Computed values

r2SCAN+rVV10 gives strontium-doped tetragonal Hf0.5Zr0.5O2 (space group P42/nmc) with Sr on 9.38% of its cation sites and compensating vacancies on 4.69% of its O sites (stress-free, one quasi-random Zr15Hf14Sr3O61 cell) (remark: the tetragonal cell is distorted, and is tetragonal only on average; nearer to cubic than to tetragonal) an ECN(Sr) of 7.2, an average bond distance of Sr to its bonded neighbors of 2.487 Å, an ECN(Hf) of 6.7, an average bond distance of Hf to its bonded neighbors of 2.138 Å, an ECN(Zr) of 6.8 and an average bond distance of Zr to its bonded neighbors of 2.157 Å.
ωB97M-V//ωB97X-D3(BJ) gives the gas-phase dissociation TeCl(SMe)⁻ → Te(SMe)⁻ + Cl (remark: not checked against measurements) a dissociation energy at 0 K of 2.49 eV.
r²SCAN gives sulfur at the Σ9 (221)[1-10] symmetric tilt grain boundary in bcc molybdenum (substituting on the most compressed Mo site, one solute atom per 0.89 nm²) (remark: this method missed its lab check) a segregation energy relative to a substitutional site in bulk Mo (negative = favorable segregation) of -2.70 eV.
harmonic transition-state theory on r2SCAN+rVV10//rev-vdW-DF2 predicts that the reaction Ti(CH3CH(CH2)CH3)(N(CH3)2)2Cl* → Ti(N(CH3)2)2Cl* + CH3CH(CH2)CH3* on Al-terminated Al3Ti(110) (remark: the same calculation in rev-vdW-DF2 missed its lab check on barriers) has a base-10 logarithm of the forward reaction rate constant in s⁻¹ at 200 °C of 7.6, a base-10 logarithm of the forward reaction rate constant in s⁻¹ at 300 °C of 8.6, a base-10 logarithm of the forward reaction rate constant in s⁻¹ at 400 °C of 9.3 and a log10 of the reverse rate constant in s⁻¹ at 300 °C, per site at unit coverages of 2.9.
r2SCAN on r2SCAN+rVV10 geometries gives a surface O atom (bonded to Ir, and to W of the adsorbate; 0.8 Å above the adsorbate-free surface's top heavy atom) beside intact adsorbed WCl5 on Ir(111), with a quarter layer of O in fcc hollows (2×2) (coverage 0.98 per nm²) (remark: a bond of the surface opens) a Bader charge on O in the ground state of -0.89 e and a QTAIM charge of O in the presence of the core hole, including the hole's charge of -0.64 e.
rev-vdW-DF2 gives an adlayer of CN on Si-terminated Mo5Si3(110) (1.01 nm² cell) (remark: the surface itself rearranges; at best metastable in rev-vdW-DF2; may be far too high, as forms that rebuild the surface were set aside) a φ (coverage 13.9 nm⁻²) of 8.16 eV, a Δq_Bader per adsorbate (mean, negative for electron gain) at 13.9 nm⁻² of -1.24 e, a φ (coverage 14.9 nm⁻²) of 8.66 eV and a Δq_Bader per adsorbate (mean, negative for electron gain) at 14.9 nm⁻² of -1.28 e.
ωB97M-V//ωB97X-D3(BJ) gives gaseous WCl5(OEt) (name: pentachloro(ethoxo)tungsten) a Cl 3p character of the orbital vacated on vertical ionization of 99 % and a hole-orbital RMS radius (vertical ionisation) of 2.1 Å.
r2SCAN+rVV10 gives a loss peak (mostly the Si-H stretch of SiH bonded to two Ge and Si) in the infrared difference spectrum (after less before, reacting groups only, field normal to the surface, 20 cm-1 line width) of the step Si-H* + Hf(NMe2)4 → Si-Hf(NMe2)3* + HNMe2 on H/Si0.5Ge0.5(100)-(2×1) with two H per dimer (one on each atom) (1.2 nm² cell) (remark: not checked against measurements; this method's intensities are noisy on Si and Ge, and weak ones by twofold or more; one random arrangement of the alloy; the product may have lower forms) an infrared (IR) absorption intensity lost per simulation cell, as for one line of the same height of 57 km/mol.
RPBE//rev-vdW-DF2 gives the bond-breaking step that turns adsorbed RhHCl2 into adsorbed RhCl2 plus hydrogen adatom on Al/Rh-terminated RhAl(110) a forward activation barrier from the adsorbed reactant of 0.24 eV.
HSE06 (partly with r2SCAN force constants) + T-matrix and Boltzmann transport gives Ti on the In site in GaInZnO4 (space group R3m, No. 160) (ordered model, charge +1, no free-carrier scattering, 1e20 defects/cm³, 300 K, relaxation-time approximation) (remark: the same calculation in r2SCAN missed its lab check on dopants that give free carriers; the defect's scattering is probably a little low; the change in the bonds probably reaches beyond the atoms calculated; the real, disordered material conducts heat much less well) a vibrational frequency below which modes carry 50% of the phonon heat flux of 1.7 THz and a MFP at the 50% point of the phonon thermal conductivity accumulation function of 220 nm.
HSE06 (partly with r2SCAN force constants) + T-matrix and Boltzmann transport gives As on the Ga site in wurtzite GaN (neutral, 1e20 defects/cm³, averaged over directions) (remark: the same calculation in r2SCAN missed its lab check) a phonon thermal conductivity at 300 K with the defect's mass mismatch but unchanged force constants of 236 W/m-K and a lattice thermal conductivity at 300 K with defect scattering from force-constant changes only of 119 W/m-K.
B3LYP-D4/C-PCM gives the splitting of the silicon–hydrogen bond of SiH(SiH3)2–H (a cluster mimicking silicon) by the F⁻ anion in water (4 further explicit waters, etchant at 1 mol/L, associative path) (remark: this method missed its lab check) a Gibbs free energy increase at 25 °C between the two points that define the ωB97M-V barrier of 121.9 kJ mol⁻¹.
optB88-vdW//r2SCAN+rVV10 gives bis(ethylcyclopentadienyl)ruthenium adsorbed on a full inhibitor layer of ethanethiol (bound by EtSH → C2H5S* + ½ H2; 6.3 per nm²), less one molecule per cell, on bare Ru(0001) (1.57 nm² cell) (remark: not checked against measurements) an E_ads of the molecule (negative = bound) of -0.78 eV.
LAK on r2SCAN geometries predicts that an O atom (bonded to 1 In, 1 Ga and 1 Zn; 2.87 Å from the defect) at an O vacancy (charge 0; the missing O was bonded to 2 Ga and 1 Zn; nearest metals Ga at 1.6 Å, Ga at 1.6 Å, Zn at 2.4 Å, Zn at 3.2 Å and Zn at 3.6 Å) in amorphous In-Ga-Zn oxide (In:Ga:Zn = 1:1:2) (remark: such values missed their lab check; a learned potential made the glass) has a ¹⁷O C_Q of -2.96 MHz.
ωB97X-D3(BJ) gives gaseous Ta(NtBu)Cl3⁻ (doublet, anion of: (tert-butylimido)trichlorotantalum) a ZPE correction of 3.525 eV.
PBE0-D3(BJ)//ωB97X-D3(BJ) gives the LuI2 + I⁻ channel of DEA to gaseous LuI3 (remark: not checked against measurements) a thermochemical reaction threshold ΔE(0 K) of 0.79 eV.
r2SCAN-D4/SMD//B3LYP-D4 with no outer waters gives the aqueous equilibrium [Ge(OH)5]⁻ + C6H8O7 ⇌ [Ge(C6H5O7)(OH)2(H2O)]⁻ + 2 H2O (ligand, in any protonation state: citrate) (remark: not checked against measurements, and ωB97M-V/SMD's mean absolute error on binding constants is 8.1 log units) a log K_eq at 25 °C of 13.0.
ωB97M-V/SMD//B3LYP-D4 gives the reaction of H2O2 with GeH(OH)2(GeH3) in water to give H2O and Ge(OH)3(GeH3) (undissociated molecules at 1 mol/L in pure water, no explicit solvent) (remark: checked against only a few measurements) a ΔG_rxn at 25 °C of -383.8 kJ mol⁻¹ and a change in electronic energy on reaction of -399.2 kJ mol⁻¹.
PBEsol on HSE06 geometries predicts that a C–vacancy defect pair (C_O–V_O) in β-Ga2O3 (space group C2/m, No. 12) (charge +1, spin 1/2, on the O site with 3 Ga at a mean 1.91 Å and the O site with 4 Ga at a mean 2.01 Å, about Cs symmetry, nucleus: Ga with 4 O at 1.82 to 1.86 Å, 4.47 Å from the atom with the most spin, mean of 2 alike) (remark: this charge is never the stable one) has a ⁶⁹Ga quadrupole coupling constant of 16.1 MHz and a site spin magnetisation (Voronoi-cell integration) of 0.003 electrons.
r2SCAN+rVV10 predicts that the band of the La-F stretch of F bonded to three La (one mode per cell) on fluorinated hexagonal La2O3(0001), with 15.0 F per nm² (1.2 nm² cell) (remark: not checked against measurements; one of several forms of this termination; less sure, as it couples to atoms that were held) has an I_IR per cell (E ⊥ surface) of 33 km/mol.
r2SCAN+rVV10 predicts that the reaction Al(CH3)3(g) + H* → Al(CH3)2* + CH4(g) (exchange with a surface group; the molecule's C atom bonds to the surface group's H atom, and the rest of the molecule stays on the surface) at a surface Al atom on AlN(0001) surface with hydrogen adatoms (H on three top atoms in four, 1.00 nm² cell) (remark: other bonds change too) has a d(C–H) at the TS (bond formed) of 1.57 Å, a TS bond length of the Al–C bond that is cleaved of 2.15 Å, a TS bond length of the Al–H bond that is cleaved of 2.07 Å and a lower-bound estimate of the transition structure's imaginary frequency of 1279 cm^-1.
r2SCAN-D4//ωB97X-D3(BJ) predicts that dissociative ionization of gaseous SnF(OH)3 to SnF(OH)2⁺ + OH + 2e⁻ by electron impact (remark: not checked against measurements) has a thermochemical reaction threshold ΔE(0 K) of 12.28 eV.
rev-vdW-DF2//r2SCAN+rVV10 gives MoO2Cl2 adsorbed at the fluorinated (10-10) face of wurtzite ZnO, 11.9 F per square nanometre (coverage 0.75 per nm², reacted: split into MoO2Cl (on F, O and Zn) and Cl (on Zn), 1 Mo-Cl bond opened) (remark: not checked against measurements; the surface is metastable, as it has a lower form; other products may be lower) a reactive adsorption energy relative to the gas-phase molecule (negative = exothermic) of -1.02 eV.
GGA-PBEsol predicts that W on Si's site paired with one Si vacancy in W5Si3 (space group I4/mcm, No. 140) (remark: the same calculation in r2SCAN missed its lab check on diffusion in compounds; a lower path may exist) has a basal-plane migration energy of 5.28 eV, an activation energy for diffusion in the basal plane (formation + migration), stoichiometric crystal at 300 °C of 6.75 eV, a migration barrier along c of 3.52 eV, a c-axis diffusion activation energy Q, E_f + E_m, stoichiometric composition at 300 °C of 4.98 eV and a diffusion barrier along [001] with the lowest metastable state along the pathway as the energy zero of 2.60 eV.
GGA-PBEsol gives calcium- and niobium-codoped wurtzite GaN, with 33.3% and 16.7% of cation sites occupied, respectively (stress-free, one quasi-random Ga24Ca16Nb8N48 cell, single domain) (remark: the same calculation in r2SCAN+rVV10 missed its lab check; functionals disagree widely) a d33,f (clamped film, along c) of 10.86 pm/V.
HISS predicts that a threefold-coordinated Si atom bonded to two Ge and one O close to the interface between a HfO2/SiO2 bilayer and Si0.75Ge0.25(001) epitaxially strained to Si (0.4 Å into the Si0.75Ge0.25 from interface 4, the lower (001) face of Si0.75Ge0.25 against SiO2, total charge 0, reaction: among the atoms of Si• + H2S, a step that breaks Hf-S and forms Si-S and Hf-H) (remark: one path at one site in one model; a more direct path may be much lower; not checked against measurements) has an E_a (forward) of 0.76 eV and an E_a,rev of 0.21 eV.
optB88-vdW//r2SCAN+rVV10 gives the reaction TiCl4 → TiCl3* + Cl* on clean Co(0001) (0.84 nm² cell) (remark: r2SCAN+rVV10 missed its lab check on barriers) a transition-state energy relative to the adsorbed state of 0.23 eV and a transition-state energy relative to the separated reactants of -2.10 eV.
r2SCAN+rVV10//rev-vdW-DF2 gives the CoSi(100) surface reaction SiH2N(C(CH3)(NCH(CH3)2))(CH(CH3)2) → iPr-amd + SiH2 (Co/Si termination, all species adsorbed) (iPr-amd: N,N'-diisopropylacetamidinate) (remark: the same calculation in rev-vdW-DF2 missed its lab check; the slab's lower magnetic state isn't used) a forward activation barrier from the adsorbed reactant of 0.06 eV.
GGA-PBEsol predicts that H at the coincidence interface of Al(111) with Al2-terminated α-Al2O3(0001) (one solute atom per 0.83 nm², matched at 3:1 surface cells, rotated by 30°, Al2O3 strained by 2.8% and 2.8%) (remark: not checked against measurements; an idealized interface, with no sites tried inside the Al2O3; the interface's composition is only metastable) has a min E_seg vs. interstitial solute in bulk Al (E_seg < 0: segregation favored) of -0.56 eV.
harmonic transition-state theory on rev-vdW-DF2 gives the MoSi2(112) surface reaction HN(CH3)2* → N(CH3)2* + H* (tetragonal structure, Si-terminated slab, 14.5 at./nm² of preadsorbed Si) (1.24 nm² cell) (remark: this method missed its lab check on clean surfaces' barriers; the layer is metastable) a log10 of the reverse rate constant in s⁻¹ at 300 °C, per site at unit coverages of 1.0 and a log10 of the reaction probability per gas-surface collision at 300 °C of 0.0.
r2SCAN + Boltzmann transport with electron-phonon scattering predicts that CsCl-type AlPd (remark: this method missed its lab check) has an intrinsic (phonon-limited) resistivity ρ at 295 K of 7.24 micro-ohm cm and a λ_mfp at 295 K, from ρλ/ρ_e-ph of 11.2 nm.
PBE0-D3(BJ)/SMD//B3LYP-D4 with 12 explicit outer waters gives the aqueous-phase conversion of [VO(C6H5O2)(OH)(H2O)2]⁺ to [VO(C6H5O2)(OH)2] with release of H2O and H⁺ (ligand, in any protonation state: catecholate) (remark: the same calculation in ωB97M-V/SMD missed its lab check; the method's mean absolute error on like measurements is 2.2 log units) a dissociation constant (pKa, 25 °C) of -0.5.